Simulation summary

Compound, Symmetry, Theory, Averaged LO-phonon energy E_LO [meV]
wurtzite boron arsenide, "P6₃mc, #186", DFT (r2SCAN), 86
KP₄N₇, "Pnma, #62", DFT (r2SCAN), 86